Computed values

ScRhPtAl (F4̄3m) was studied in r²SCAN, where its heat of formation equals -1.15 eV/atom.

Sc₂GaSn (P2₁/m) was studied in r²SCAN, where its heat of formation equals -0.68 eV/atom.

AlRuF₆ (R3̄) was studied in r²SCAN, where its heat of formation equals -2.82 eV/atom.

Within r²SCAN+rVV10, C₈H₈N₂O₂ (P1̄) is found to have a heat of formation of -0.30 eV/atom.

Zr₂PdGa (Amm2) was studied in r²SCAN, where its heat of formation equals -0.64 eV/atom.

Within r²SCAN, Hf3Ti2Al (Cmmm) is found to have a heat of formation of -0.13 eV/atom.

Within r²SCAN, Ca₃CoC₄ (C2/m) is found to have a heat of formation of -0.14 eV/atom.

Sr₂CaMg₆ (P6/mmm) was studied in r²SCAN, where its heat of formation equals -0.01 eV/atom.

Within r²SCAN+rVV10, Sn₂Se₃ (Cc) is found to have a heat of formation of -0.33 eV/atom.

Pd6Sn2Ge (P-62m) was studied in r²SCAN, where its heat of formation equals -0.55 eV/atom.

Y₃Co₂Al₇ (R3̄m) was studied in r²SCAN, where its heat of formation equals -0.50 eV/atom.

BaAtCl (Pnma) was studied in r²SCAN+rVV10, where its heat of formation equals -2.47 eV/atom.

Within r²SCAN+U, CaFeO₂I (C2/m) is found to have a heat of formation of -2.07 eV/atom.

Sc₆CoSe₂ (P6̄2m) was studied in r²SCAN, where its heat of formation equals -0.83 eV/atom.

Within r²SCAN+U, Ra4Nb3VO12 (Im-3m) is found to have a heat of formation of -3.09 eV/atom.

NbGa2Al (I4/mmm) was studied in r²SCAN, where its heat of formation equals -0.37 eV/atom.

Y₅Co₂Ag₂ (P1̄) was studied in r²SCAN, where its heat of formation equals -0.14 eV/atom.

Within r²SCAN, LaCr₂Al₂₀ (Fd3̄m) is found to have a heat of formation of -0.15 eV/atom.

Ba₈P₅H (I4̄) was studied in r²SCAN+rVV10, where its heat of formation equals -1.21 eV/atom.

LaCu₃S₃ (P3̄1m) was studied in r²SCAN, where its heat of formation equals -1.03 eV/atom.

Within r²SCAN, Li₆Zr₂O₇ (C2/c) is found to have a heat of formation of -2.78 eV/atom.

Within r²SCAN, Ca3Pt8Ag (R3m) is found to have a heat of formation of -0.82 eV/atom.

Within r²SCAN, SrAg₆Sn₆ (Immm) is found to have a heat of formation of -0.07 eV/atom.

C10H10N4S (P-1) was studied in r²SCAN+rVV10, where its heat of formation equals 0.04 eV/atom.

Sr₂Cu₄SnGe₃ (P4̄m2) was studied in r²SCAN, where its heat of formation equals -0.35 eV/atom.

Sr₂IrCuIn₄ (Amm2) was studied in r²SCAN, where its heat of formation equals -0.46 eV/atom.

Co₂Ni₃Ir (Cmmm) was studied in r²SCAN, where its heat of formation equals -0.01 eV/atom.

Within r²SCAN, LaAuAl (Pnma) is found to have a heat of formation of -0.80 eV/atom.

Within r²SCAN, TaNb4V (P-3m1) is found to have a heat of formation of 0.02 eV/atom.

Within r²SCAN+rVV10, HfSnBi (P4/nmm) is found to have a heat of formation of -0.27 eV/atom.

SrScMg₄ (F4̄3m) was studied in r²SCAN, where its heat of formation equals 0.00 eV/atom.

Within r²SCAN, Ni₅InTe (P4/mmm) is found to have a heat of formation of -0.02 eV/atom.